Computed values

PW91 run on trigonal ordered Cd0.25Zn0.75S0.5Se0.5 [P3m1], neutral vacancy on the Zn sublattice (site 1 of 3), supercell size: 32 atoms (remark: doubtful) finished: net spin moment of the cell = 0.374 μB, largest spin moment on one atom = 0.116 μB
r²SCAN+D3(BJ) run on rhombohedral ordered MoSe1.75S0.25 [R3m], two-dimensional structure, number of layers: 1 finished: mean distance to the nearest neighbour = 2.484 Å, height between the outermost atoms = 3.363 Å, lattice constant a = 6.573 Å
DFT-PBE run on tetragonal ordered Cd0.5Zn0.5S [P-4m2], Au at the Cd position, biaxial ε_∥ = -1.5% on (001), doping level 1/8 finished: lattice constant a = 3.939 Å, lattice constant c = 5.833 Å, mean distance from the doped site to its 4 nearest neighbours = 2.490 Å, change in volume per atom = -0.359 %
RPBE+D3 run on orthorhombic ordered Si1.5Ge0.5C (100) surface [Imm2], d_slab = 9.6 Å finished: ionization energy = 5.18 eV
DFT-PBE run on hexagonal BiRb3 (0001) surface [P6_3/mmc], d_slab = 17.4 Å finished: electron affinity = 2.16 eV
PET-OMat-S (machine-learned potential) run on Sr4In2PN [Amm2], (010) surface, 9.8 Å film finished: surface energy = 0.49 J/m2
DFT-PBEsol run on orthorhombic CuO2Pt (110) surface [Pmna], d_slab = 6.6 Å finished: surface energy = 1.37 J/m2
PBE+D3(BJ) run on TaSnSe4 [P-3m1], I substituting for Se (next to 3 Sn), 1 in 16 finished: lattice constant a = 3.663 Å, lattice constant c = 12.45 Å, mean distance from the doped site to its 3 nearest neighbours = 3.014 Å, change in volume per atom = 3.780 %
DFT (LDA) run on trigonal ordered HfSe0.25S0.75Te [P3m1], two-dimensional structure, number of layers: 2 finished: density of states within about 0.2 eV of the Fermi level = 0.193 states/eV per atom
DFT-r2SCAN run on hexagonal Cu3Sn (0001) surface [P6_3/mmc], d_slab = 4.3 Å finished: work function = 4.46 eV
RPBE run on MnP-type PtSi (010) surface, d_slab = 5.4 Å (remark: doubtful) finished: density of states within about 0.2 eV of the Fermi level = 0.405 states/eV per atom
DFT (LDA) run on rhombohedral MoSTe [R3m], two-dimensional structure, number of layers: 2 (remark: doubtful) finished: electron affinity = 3.69 eV
r²SCAN+D3(BJ) run on orthorhombic P2Si [Pbam], two-dimensional structure, number of layers: 2 finished: mean distance to the nearest neighbour = 2.240 Å, height between the outermost atoms = 12.82 Å, mean spacing of the layers = 7.207 Å
DFT-PBEsol run on orthorhombic NbScSi4 (110) surface [F222], d_slab = 4.2 Å finished: surface energy = 1.71 J/m2
DFT-PBEsol run on Ni, (0001)-oriented slab, roughly 12 Å in thickness, outermost Ni sites occupied by Cu finished: work function = 5.06 eV
PET-MAD-S 1.6 (machine-learned potential) run on Ga2AlP3 [P3m1], (11-20) surface, 7.7 Å film finished: surface energy = 0.92 J/m2